1. GaAlP2 in P3m1, at 0.5 GPa: GGA-PBEsol (remark: without LO-TO splitting) highest Γ-point phonon frequency 441 cm^-1